Simulation summary

compound	space group	case	method	remark	defect formation enthalpy ΔHf [eV]
ZrTa₃V₈	P3m1	neutral missing vanadium atom (site 1 of 4), relative to the pure elements, supercell of 36 atoms	WC	doubtful: it includes the strain energy of another functional's geometry	2.7
HfNi4P2	P42/mnm	neutral P vacancy, 28-atom cell, from the pure elements	TM	doubtful: it includes the strain energy of another functional's geometry	3.8
Sc₃SnO	Pm3̄m	neutral missing Sn atom, relative to the pure elements, supercell of 35 atoms	MACE-MPA-0 (machine-learned potential)	-	3.4
In3AlAs4	Amm2	neutral As vacancy (next to 2 Al and 2 In), 32-atom cell, from the pure elements	r²SCAN+D3(BJ)	-	3.6
Hf3S3Se2Te	P3m1	neutral Hf vacancy (next to 3 S), 36-atom cell, from the pure elements	HSE06+D3(BJ)	doubtful: it includes the strain energy of another functional's geometry	5.4
Ag₁₂InSn₃	P4/mmm	neutral missing Sn atom (site 1 of 2), relative to the pure elements, supercell of 32 atoms	GGA-PBEsol	doubtful	1.0
Hf₂NbGe	P4/mmm	neutral antisite Hf on the Ge sublattice, relative to the pure elements, supercell of 32 atoms	optB88-vdW	doubtful: it includes the strain energy of another functional's geometry	1.9
K₂PdO₂	Cmc2₁	neutral Li interstitial defect, relative to the pure elements, supercell of 30 atoms	MS-B86bl	doubtful: it includes the strain energy of another functional's geometry	1.7
YCo₄Ni₈	C2/m	neutral missing Co atom, relative to the pure elements, supercell of 26 atoms	GGA-PBEsol	-	1.3
La2Rh3Ge	R-3m	neutral La-on-Rh antisite, 24-atom cell, from the pure elements	GGA-PBEsol	-	3.0
BaAg₆In₆	C2/m	neutral antisite Ba on the In sublattice (site 3 of 3), relative to the pure elements, supercell of 26 atoms	DFT-LDA	doubtful: it includes the strain energy of another functional's geometry	0.2
AgZn₂GaO₄	I4̄2m	neutral antisite Ga on the Ag sublattice, relative to the pure elements, supercell of 32 atoms	vdW-DF-C09	doubtful: it includes the strain energy of another functional's geometry	-1.1
ScAgPtO₄	Imma	neutral missing O atom (next to 1 Ag, 1 Pt and 2 Sc), relative to the pure elements, supercell of 28 atoms	MACE-MPA-0 (machine-learned potential)	-	2.6
MgMnAu₁₄	P4/mmm	neutral antisite Mg on the Au sublattice (site 3 of 5), relative to the pure elements, supercell of 32 atoms	SevenNet-l3i5 (machine-learned potential)	-	-1.5
W₂Fe₃P	P6₃/mmc	neutral antisite Fe on the P sublattice, relative to the pure elements, supercell of 36 atoms	optPBE-vdW	doubtful: it includes the strain energy of another functional's geometry	0.9
CaPd₂Ga₃	P6/mmm	neutral missing Pd atom, relative to the pure elements, supercell of 36 atoms	SevenNet-l3i5 (machine-learned potential)	-	1.3